Computed values

At the PET-OMat-S (machine-learned potential) level, a 2D sheet of ordered Sn₀.₅Ge₀.₅TeSe shows a formation enthalpy of -0.08 eV/atom.